Computed values

compound	case	method	remark	distance from the attacked B to the leaving C [Å]	distance from the attacked B to the molecule's N [Å]	distance from the molecule's N to the transferred H [Å]	distance from the leaving C to the transferred H [Å]
Si28B24N54C8H10 model of amorphous SiBCN with 8 at.% hydrogen	reaction B-C + NH3 → B-NH2 + H-C of one molecule with one B-C bond, at one 1.64 Å bond picked for a low transition state and for a low product, with the attacked B bonded to 1 N and 2 C, and the leaving C to 2 B and 2 Si at angles of 91°, 117° and 121° to the bond, with the molecule beside it, before it reacts	r2SCAN+rVV10	the glass is a bond-switching model	1.73	1.60	1.03	2.90